Within DFT-HSE06, a Ga-on-Zn antisite adjacent to a native O interstitial in indium gallium zinc oxide in P2/m (Ga and Zn ordered in rows, charge 0, spin 1/2, about C1 symmetry, nucleus: Ga with 5 O at 1.82 to 2.25 Å, 4.21 Å from the atom with the most spin) (remark: this charge is never the stable one; the isotropic part lacks core polarization) is found to have a smallest-magnitude principal value of the ⁶⁹Ga hyperfine tensor of 16.8 MHz, a ⁶⁹Ga principal hyperfine coupling constant (second largest in magnitude) of 16.9 MHz and a gallium-69 hyperfine parameter along the principal axis of strongest coupling of 23.7 MHz.

Within r²SCAN+rVV10, the reaction O-H* + TaCl5 → O-TaCl4* + HCl (first ligand exchange) on amorphous Ta2O5 with 4.7 OH per nm² (1.27 nm² cell) (remark: one patch of a glass that a learned potential made; other bonds change too) is found to have a difference in zero-point energy between the transition state and the adsorbed state of -0.14 eV, a difference in zero-point energy between the transition state and the separated reactants of -0.11 eV, a zero-point vibrational contribution to ΔE_ads in the pre-reaction state of 0.03 eV and a change in zero-point energy from the separated reactants to the separated products of -0.11 eV.

gaseous cyclo[C(CO)CHCHCHCH] (10 Pa in 100 Pa of N2) was studied in unimolecular rate theory on PBE0-D3(BJ) (remark: the same calculation in ωB97M-V missed its lab check on main-group rates; faster routes may be missing), where its upper-limit log10 k_tot (k_tot in s⁻¹), single-step unimolecular dissociation, all channels, 100 °C equals -30.2, its upper-limit log10 k_tot (k_tot in s⁻¹), single-step unimolecular dissociation, all channels, 200 °C equals -19.9, its upper-limit log10 k_tot (k_tot in s⁻¹), single-step unimolecular dissociation, all channels, 300 °C equals -13.3, its upper-limit log10 k_tot (k_tot in s⁻¹), single-step unimolecular dissociation, all channels, 400 °C equals -8.6 and its temperature where the upper bound to the summed rate of one-step unimolecular decomposition pathways equals 0.01 s⁻¹ equals 620 °C.

Within DFT-r2SCAN, interfacial Co in the Rh(111)/Si₃N₄(0001) coincidence interface (beta polymorph of Si₃N₄) (areal solute density 1/1.56 nm⁻², commensurate 25:3 surface cells, θ = 30°, ε(Si₃N₄) = 2%, 2%) (remark: not checked against measurements; an idealized interface, with no sites tried inside the Si3N4; the host has moments that may be an artifact; includes a transfer of charge that parted faces wouldn't have) is found to have a fracture-surface segregation energy of a solute from a substitutional site in bulk Rh to the Si₃N₄ fracture surface, negative if bound of 0.21 eV.

HCHO adsorbed on the silicon-terminated (021) face of the C49 polymorph of TiSi₂ (a axis shortest, b axis longest) was studied in detailed balance with unit sticking on RPBE//rev-vdW-DF2 (remark: the same calculation in rev-vdW-DF2 missed its lab check on binding energies; the surface itself rearranges), where its base-10 logarithm of the desorption rate constant in s⁻¹ at 200 °C equals 6.5, its base-10 logarithm of the desorption rate constant in s⁻¹ at 300 °C equals 8.4 and its base-10 logarithm of the desorption rate constant in s⁻¹ at 400 °C equals 9.7.

Within PBEsol ΔSCF on r²SCAN+rVV10 geometries, a C atom (bonded to H and 2 C) of intact adsorbed aniline on bare (0001)-oriented cobalt surface (1.19 nm⁻² coverage) (remark: not checked against measurements) is found to have a C 1s binding energy shift vs. gaseous aniline (reference C bonded to H and 2 C, bond lengths to non-H atoms 1.39 and 1.39 Å) after adding the work function of the surface without the adsorbate of -0.21 eV.

the gas-phase dissociative electron attachment e⁻ + Sn(OMe)3 → Sn(OMe)2⁻ + OCH3 was studied in r²SCAN-D4//ωB97X-D3(BJ) (remark: not checked against measurements), where its thermodynamic threshold energy at 0 K equals 0.47 eV.

YO(OH)⁺ → O⁺ + Y(OH) in the gas phase was studied in ωB97M-V//ωB97X-D3(BJ) (remark: not checked against measurements), where its E_diss at 0 K equals 11.81 eV.

a pair of neutral Ar and Sr atoms in vacuum (lowest-lying state found, measured from the free-atom dissociation limit) was studied in scalar-relativistic Hartree-Fock (remark: not checked against measurements), where its interatomic potential energy U(r) at r = 2 Å equals 5.751 eV, its interatomic potential energy U(r) at r = 2.2 Å equals 3.077 eV, its interatomic potential energy U(r) at r = 2.4 Å equals 1.726 eV, its interatomic potential energy U(r) at r = 2.6 Å equals 1.046 eV, its interatomic potential energy U(r) at r = 2.8 Å equals 0.694 eV and its interatomic potential energy U(r) at r = 3 Å equals 0.497 eV.

Within TASK, interstitial-type H defect near the boundary of non-crystalline Al₂O₃ on non-crystalline In₃GaZn₂O₈ (site in a-Al₂O₃ at 5.8 Å from interface no. 1, bound to 1 O in the +1 state and to 2 Al in the -1 state) (remark: one site in one model; one charge is only metastable; its depth differs with its charge; the same calculation in HSE06 missed its lab check) is found to have an E(+1/0) − E_V, with E_V of amorphous In₃GaZn₂O₈ of 4.34 eV and an E(+1/-1) − E_V, with E_V of amorphous In₃GaZn₂O₈ of 2.69 eV.

Within DFT-r2SCAN, titanium in P6₃/mmc (under [101̄0] uniaxial tensile stress) (remark: in r2SCAN the structure is unstable, or nearly so, even before it's strained; run without spin, though a magnetic state lies lower at the highest stress) is found to have an energy relative to the unstrained structure at 1% tensile strain of 0.8 meV/atom, an energy relative to the unstrained structure at 2.5% tensile strain of 4.5 meV/atom, an energy relative to the unstrained structure at 5% tensile strain of 16.8 meV/atom, an energy relative to the unstrained structure at 7.5% tensile strain of 35.4 meV/atom, an energy relative to the unstrained structure at 10% tensile strain of 58.6 meV/atom and an energy relative to the unstrained structure at 12.5% tensile strain of 84.2 meV/atom.

Within rev-vdW-DF2//r²SCAN+rVV10, the reaction GeH4(g) → GeH3* + H* (dissociative adsorption; GeH3 goes to the Sn atom and H to the Ge atom) at neighbouring atoms of two dimers in one row (bare Ge and bare Sn) on clean Ge(001)-(2×1) surface (2.56 nm² supercell) (remark: r2SCAN+rVV10 missed its lab check on barriers) is found to have an E_a (relative to the adsorbed state) of 0.69 eV, a TS energy vs. separated reactants of 0.39 eV, an E_a,rev of 1.21 eV and an overall kinetic barrier (largest cumulative energy climb between any state and a later one) of 0.69 eV.

Within transition-state theory on optB88-vdW//r²SCAN+rVV10, the reaction [CH3O3S]* + MoCl5 → Cl* + [CH3O3S]MoCl4* at a full inhibitor layer of methanesulfonic acid (bound by MeSO3H → CH3SO3* + ½ H2; 6.1 per nm²) on W (110), bare (surface cell area 1.48 nm², p = 10 Pa) (remark: not checked against measurements; each molecule is taken to wait as the bound ion; from a constrained structure, not a true saddle; with estimated vibrations) is found to have a base-10 logarithm of the reactive sticking coefficient, 400 °C of -27.0.

The reaction Ru(EtCp)2 → C14H17Ru* + H* (by C-H scission, on the surface's metal atoms; Ru(EtCp)2 = bis(ethylcyclopentadienyl)ruthenium) at a full inhibitor layer of aniline (bound by aniline → C6H6N* + ½ H2; 4.5 per nm²) on bare TiN(100) slab (surface cell area 1.78 nm², p = 10 Pa) was studied in transition-state theory on optB88-vdW//r²SCAN+rVV10 (remark: not checked against measurements; from a constrained structure, not a true saddle; with estimated vibrations), where its Arrhenius activation energy referenced to the adsorbed state at 250 °C equals 2.81 eV, its log10 of the surface reaction rate constant relative to the adsorbed state, k in s⁻¹, T = 250 °C equals -13.5 and its base-10 logarithm of the reactive sticking coefficient, 250 °C equals -26.1.

Within RPBE on r²SCAN+rVV10 geometries, single Hf atom on freestanding h-BN monolayer with a 21.8° tilt grain boundary of pentagon-heptagon (5-7) pairs containing B-B bonds (remark: not checked against measurements; an electronic state is unsure; from below, a trap on the path costs more to leave) is found to have an E_b(top→bottom) through the sheet, referenced to the landing site of 2.91 eV and a permeation barrier through the sheet from the lower side, relative to the adsorption site where the atom lands of 2.29 eV.

A freestanding NW (wire axis ∥ [110], D = 1.34 nm) of nickel disilicide in Fm3̄m (wire stoichiometry Ni₁₄Si₂₇, 41 atoms in the 1D unit cell) was studied in DFT-r2SCAN (remark: not checked against measurements), where its energy per atom relative to the bulk crystal at 0 K (excess atoms referenced to Ni metal) equals 0.358 eV/atom and its excess energy normalised by nominal surface area (T = 0 K, extra atoms referred to nickel metal) equals 1.47 J m-2.

Within rev-vdW-DF2, adsorbed SiH₃OC(CF₃)(CHC(CF₃)(O)) on Rh(211) (remark: some starts fell apart, so it may be short-lived) is found to have a nearest-neighbour O_ads–Rh_surf distance of 2.06 Å, a nearest-neighbour C_ads–Rh_surf distance of 2.15 Å, a max. O-C bond length (adsorbate) of 1.36 Å, a max. C-C bond length (adsorbate) of 1.53 Å, an intra-adsorbate O–Si bond length of 1.69 Å and an intra-adsorbate Si–H bond length of 1.49 Å.

An O vacancy (charge +1; the missing O was bonded to 1 In and 3 Zn; nearest metals Zn at 1.6 Å, Zn at 1.9 Å, In at 2.5 Å, Zn at 3.2 Å and Zn at 3.5 Å) in amorphous 2:1:2 indium-gallium-zinc oxide was studied in LAK on r²SCAN geometries (remark: not checked against measurements; a learned potential made the glass; this form is never the stable one in HSE06), where its standard deviation of the full EPR spectrum due to In, Ga and H hyperfine splittings equals 17.5 mT, its square root of the second central moment of the full EPR spectrum due to In, Ga and H hyperfine interactions without the nucleus contributing most equals 13.2 mT and its spin-density participation ratio normalised to a cell of about 160 atoms equals 0.063.

an Li atom inserted into amorphous CaMgSi₂O₆ (charge state +1, E_F at midgap, averaged over the lowest-energy site of each cell) was studied in DD-PBE0 on r²SCAN geometries (remark: not checked against measurements; a learned potential made the glass), where its solution energy with a gas-phase Li atom as reference equals -4.08 eV.

wurtzite ZnO with Hf on 4.17% of the cation sites and compensating vacancies on 4.17% of the cation sites (stress-free, one quasi-random Zn44Hf2O48 cell) was studied in DFT-r2SCAN (remark: the same calculation in r2SCAN+rVV10 missed its lab check), where its ε∞ (E ⊥ c) equals 4.22 and its electronic dielectric constant along [0001] equals 4.29.

P on Si's site next to interstitial F in α-quartz SiO2 in P3221 (charge +1, C1 symmetry, local vibrational mode: the only one, mainly a stretch of O-P) was studied in HSE06 at r²SCAN's lattice (remark: its lab check passed, but had no case like this; may lie within the host's longitudinal optical band), where its ω_harm equals 1275 1/cm.

Ag replacing Sn in ordered inverse spinel dizinc stannate in P4₁22 was studied in DFT-HSE06, where its minimum Ag–O interatomic distance in charge state -2 equals 2.13 Å and its Ag displacement from the ideal lattice site, charge state -2 equals 0.04 Å.

A Ga atom (bonded to 5 O; to 4 O without the defect; 2.21 Å from the defect) at an O vacancy holding one H (charge -1; as H on metal; the missing O was bonded to 2 Ga and 1 Zn; nearest metals Ga at 1.4 Å, Zn at 1.5 Å, Ga at 2.1 Å, Zn at 3.1 Å and Ga at 3.3 Å) in amorphous Ga-Zn oxide (Ga:Zn = 2:1) was studied in DFT-r2SCAN (remark: not checked against measurements; a learned potential made the glass; metals trap two of the electrons, and in HSE06 such forms are almost never as stable as charge +1; without the cell's charged background, about 0.2 eV higher per unit of positive charge; with the core hole its sign may differ), where its Ga 1s binding energy shift without final-state effects, relative to the Ga average in the defect-free film equals -0.28 eV and its defect-induced initial-state shift in the Ga 1s binding energy of the same atom equals -0.11 eV.

Within B2GP-PLYP-D3(BJ)//ωB97X-D3(BJ), the electron-attachment-induced fragmentation of vapor-phase IrHCl into IrCl⁻ and neutral H (remark: not checked against measurements; a ground state's spin is unsure) is found to have a thermodynamic threshold energy at 0 K of 0.95 eV.

Si on Hf's site next to interstitial H in HfZrO4 in Pc (polar orthorhombic phase, Hf and Zr in alternate (001) planes, charge +1) was studied in DFT-r2SCAN, where its QTAIM charge of a single O atom 3.0 Å away from the defect centre equals -1.30 e, its QTAIM charge of a single O atom 3.1 Å away from the defect centre equals -1.34 e, its QTAIM charge of a single Hf atom 3.3 Å away from the defect centre equals 2.64 e, its q_Bader(Zr) averaged over 2 atoms 3.4 Å from the defect center equals 2.66 e, its QTAIM charge of a single O atom 3.7 Å away from the defect centre equals -1.32 e and its QTAIM charge of a single O atom 3.8 Å away from the defect centre equals -1.35 e.

the reaction AlHI2* → AlHI* + I* on Al/Rh-terminated RhAl(110) was studied in optB88-vdW//rev-vdW-DF2 (remark: the same calculation in rev-vdW-DF2 missed its lab check), where its transition-state energy relative to the gas-phase reactant equals -2.86 eV.

the gas-phase reaction SnMe3(Me-amd) → SnMe3 + Me-amd (Me-amd: N,N'-dimethylacetamidinato) was studied in r²SCAN-D4//PBE0-D3(BJ) (remark: not checked against measurements), where its BDE at 298 K equals 279.8 kJ mol⁻¹.

Pca2₁ ZrO₂ with 6.25% Ce on the cation sites ((111) layer strained biaxially by -2%, random alloy modelled by a single Zr₃₀Ce₂O₆₄ SQS, no domain walls, long axis as 1 and polarization direction as 3, fluorite taken as the nonpolar reference) was studied in DFT-r2SCAN (remark: not checked against measurements), where its elastic stiffness coefficient c44 (Voigt notation) equals 85 GPa, its elastic stiffness coefficient c55 (Voigt notation) equals 85 GPa and its elastic stiffness coefficient c66 (Voigt notation) equals 122 GPa.

Within HSE06 (relaxed in HSE06), self-trapped holes (a peroxide at charge +2) in amorphous In-Ga oxide (In:Ga = 2:1) (remark: a learned potential made the glass; not checked against measurements, and a related check on crystals missed) is found to have a standard deviation of the (+2/0) charge transition level across sites at the top of the valence band of 0.13 eV, a standard deviation of the (+2/+1) charge transition level across sites at the top of the valence band of 0.15 eV, a standard deviation of the (+1/0) charge transition level across sites at the top of the valence band of 0.14 eV, a standard deviation of the (+2/0) charge transition level above the VBM, across sites at the top of the valence band of 0.06 eV, a standard deviation of the (+2/+1) charge transition level above the VBM, across sites at the top of the valence band of 0.13 eV and a standard deviation of the (+1/0) charge transition level above the VBM, across sites at the top of the valence band of 0.09 eV.

Sn replacing As in aluminium arsenide (q = -1, n_def = 1 × 10²⁰ cm⁻³, no scattering by free carriers) was studied in PBEsol (partly with r²SCAN force constants) + T-matrix and Boltzmann transport (remark: the same calculation in r2SCAN missed its lab check on dopants that give free carriers; the defect's scattering is probably a little low), where its lattice thermal conductivity at 300 K with a boundary scattering length of 20 nm equals 6.19 W/m·K, its lattice thermal conductivity at 300 K with a boundary scattering length of 100 nm equals 12.8 W/m·K and its lattice thermal conductivity at 300 K with a boundary scattering length of 1000 nm equals 23.9 W/m·K.

Within r²SCAN+rVV10, the reaction H* + H* → H2(g) (recombinative desorption) at neighbouring atoms of two dimers in one row (Si-H and Si-H) on H-covered Si(001)-2×1, strained by −3.0% in its plane (2.22 nm² cell) is found to have a d(H–H) at the TS (bond formed) of 0.78 Å, a R(Si-H) in the transition-state geometry, shorter of the two bonds broken of 2.36 Å, a TS bond length of the longer of the two Si–H bonds that are cleaved of 2.39 Å and a lower limit of the transition-state imaginary frequency of 243 1/cm.

Within HSE06 ΔSCF on r²SCAN+rVV10 geometries, a C atom (bonded to 3 H and N; one of 5 alike) of intact adsorbed HfCp(NMe2)3 on clean monoclinic ZrO₂(1̄11) slab (0.75 nm⁻² coverage) (remark: its lab check passed, but had no case like this) is found to have a C 1s binding energy (referenced to the vacuum level of the adsorbate-free surface, calibrated to one measured line) of 290.27 eV.